1. α-cristobalite SiO2(101) with 4.9 single silanols per nm², band of the Si-O stretch of OH bonded to Hf and Si (mixed with the torsion of OH bonded to Si; 2 modes per cell) at the reacting site after the step O-HfCl3* + H2O → O-HfCl2(OH)* + HCl (earlier: HfCl4 binds at O-H and loses Cl as HCl), 1.6 nm² cell: DFT-PBEsol (remark: the product may have lower forms) mean length of the bonds involved in the stretch 1.686 Å
2. atomic Cl adsorbed on Al/Rh-terminated RhAl(110) precovered with 5.9 Cl per nm², 1.01 nm² cell: rev-vdW-DF2 (remark: this method missed its lab check on clean surfaces) binding energy to the surface (negative if bound) -2.96 eV, ΔΔE_ads vs. clean surface (positive = weaker binding) 0.59 eV
3. Ru (P6₃/mmc), complex of two manganese atoms replacing two ruthenium atoms, 96 sites, pair separation 4.25 Å, site-to-site distance 4.27 Å, 3 host atoms adjacent to both, ferromagnetic (parallel) spins: DFT-r2SCAN (remark: this method missed its lab check on indium's pairs in Cu and Ag; the functionals find different magnetic states; this functional magnetizes the host in some of these cells, perhaps spuriously) Eb (positive if bound) -0.015 eV
4. amorphous In-Ga oxide (In:Ga = 1:5), Ga atom (bonded to 4 O at 1.80 to 1.86 Å), defect-free, quenched sample 3: DFT-r2SCAN (remark: such values missed their lab check; a learned potential made the glass) C_Q (e²qQ/h) of ⁷¹Ga 10.0 MHz, EFG asymmetry parameter η 0.55